Computed values

At the DD-r2SCAN level, a substitutional S impurity at the O site in α-aluminum oxide (R$\bar{3}$c) (net spin 0 μB at charge +4 and 1 μB at charge +3) (remark: it has rearranged away from the named sites; one charge is never the lowest (negative U); an unsure charge correction; the carrier changes its orbital on the way; such barriers missed their lab check, and real ones can be far lower) shows a Marcus capture barrier (electron capture at charge +4) of 0.68 eV, a classical capture barrier from the configuration-coordinate curves (hole capture at charge +3) of 0.27 eV and a Marcus capture barrier (hole capture at charge +3) of 0.35 eV.

At the transition-state theory on ωB97M-V//r2SCAN+rVV10 level, butanal adsorbed on a-Si$_{3}$N$_{4}$ with an areal density of 4.3 per nm² for NH$_{2}$ and 4.3 per nm² for NH (1.16 nm² cell, gas at 10 Pa) (remark: not checked against measurements; one patch of a glass that a learned potential made; the slab has a lower form) shows a log10 of the equilibrium fractional coverage by the intact molecule, ignoring reactions (250 °C) of -6.4.

At the DD-r2SCAN level, F at an interstitial site in baddeleyite-type hafnia (in its lowest form at each charge) (remark: not checked against measurements) shows a relaxation volume (charge -1, Fermi level at the valence band top) of 4.1 Å³, a relaxation volume (charge -1, Fermi level at the conduction band bottom) of 2.9 Å³, a slope of the formation energy with tensile biaxial strain in the (001) plane (charge -1, Fermi level at the valence band top) of 4 meV/% and a slope of the formation energy with tensile strain under uniaxial stress along [100] (charge -1, Fermi level at the valence band top) of -23 meV/%.

According to r2SCAN+rVV10, the initially bare monoclinic ZrO$_{2}$ ($\bar{1}$11) surface after exchanging 3.0 O nm⁻² for 2 F apiece (1.33 nm² cell) has a shift of the vacuum level from the unmodified surface (against the potential deep in the slab) of 0.56 eV.

At the scalar-relativistic MP2 level, an isolated pair of neutral Mg and I atoms (lowest electronic state found, head-on collision, by centre-of-mass energy) (remark: not checked against measurements) shows a distance of closest approach (at 1000 eV) of 0.536 Å and a distance of closest approach (at 3000 eV) of 0.359 Å.

At the r2SCAN+rVV10//rev-vdW-DF2 level, the dissociation of SiHBr* into SiH* and Br* on Si-terminated hexagonal MoSi$_{2}$(10$\bar{1}$1) (remark: not checked against measurements; the surface itself rearranges) shows a reaction energy (each species adsorbed separately) of -0.70 eV.

At the HSE06 on r2SCAN geometries level, an O atom (bonded to 4 In at 2.16 to 2.24 Å) in a-In–Ga–Zn–O with cation ratio In:Ga:Zn = 5:1:3 (defect-free, quenched sample 3) (remark: such values missed their lab check; a learned potential made the glass) shows a quadrupole coupling C_Q of ¹⁷O of 2.43 MHz.

At the DFT (r2SCAN) level, an In atom (bonded to 4 O; 3.34 Å from the defect) at an O vacancy (charge +2; the missing O was bonded to 2 In and 2 Zn; nearest metals Zn at 2.3 Å, In at 2.5 Å, Zn at 2.6 Å, In at 3.1 Å and In at 3.3 Å) in a-In–Ga–Zn–O with cation ratio In:Ga:Zn = 4:2:3 (remark: not checked against measurements; a learned potential made the glass; without the cell's charged background, about 0.2 eV higher per unit of positive charge; with the core hole its sign may differ) shows an initial-state In 1s binding-energy shift (relative to its element's mean in the defect-free film) of -0.20 eV and an initial-state In 1s binding-energy shift (relative to the same atom without the defect) of 0.07 eV.